Task: estimate the HSE06-D3(BJ)//r²SCAN+rVV10 result for the reaction Hf* + 4 F* + 4 Ga(NMe2)3(g) → Hf vacancy + Hf(NMe2)4(g) + 4 GaF(NMe2)2(g) at a top Hf atom (originally bonded to 6 F; already out on the surface, 6.3 Å from its lattice site) on fluorinated monoclinic HfO2(-111), with 18.3 F per nm² (in a rebuilt form of the surface, 1.31 nm² cell) (remark: r2SCAN+rVV10 missed its lab check on which materials etch; the surface has many rebuilt forms, and lower ones may exist; the surface is metastable, as it has a lower form).
Answer: overall reaction energy per atom removed 4.24 eV

Task: estimate the r²SCAN+rVV10 result for the reaction Sc* + 3 F* + HNMe2(g) → Sc vacancy + ScF2(NMe2)(g) + HF(g) at a top Sc atom (originally bonded to 6 F) on ScF3(100) (6-fold coordinated site) (simulation cell with a 1.62 nm² cross-section parallel to the surface) (remark: this method missed its lab check on which materials etch; includes a rearrangement of the surface; the vacancy's form may be peculiar to r2SCAN+rVV10).
Answer: overall reaction energy per atom removed 5.79 eV

Q: What does HSE06-D3(BJ)//r²SCAN+rVV10 give for the etch reaction LaCl3(s) + 3 Hacnac(g) → La(acnac)3(g) + 3 HCl(g) (acnac = 4-iminopent-2-en-2-olate) of bulk solid phase of LaCl3 (P63/m) (remark: only r2SCAN+rVV10 has a lab check's verdict)?
A: The overall reaction energy per atom removed is 4.02 eV.

Q: What does HSE06-D3(BJ)//r²SCAN+rVV10 give for the reaction Zr* + 4 F* + 2 Hacnac(g) → ZrF2(acnac)2(g) + 2 HF(g) (acnac = 4-iminopent-2-en-2-olate) at the added Zr atom (originally bonded to 6 F) on β-ZrF4(100) with one added ZrF4 unit (1.54 nm² cell) (remark: r2SCAN+rVV10 missed its lab check on which materials etch)?
A: The overall reaction energy per atom removed is 1.53 eV.